At the DFT-HSE06 level, ordered Ba₀.₂₅Sr₀.₇₅O₂ in Imm2 shows a calculated VBM–CBM gap of 4.34 eV. At the HSEsol level, Cu₄Zn₅ in I4/mmm shows a calculated VBM–CBM gap of 0.00 eV. According to DFT-r2SCAN, δ-Al₃Pd₂ in P3̄m1 (+1% biaxial strain in the (11-20) plane) has a calculated VBM–CBM gap of 0.00 eV. According to HSE06+D3(BJ), GaI₂InSe₂ in Cm (-1.5% biaxial strain in the (010) plane) has a calculated VBM–CBM gap of 1.95 eV.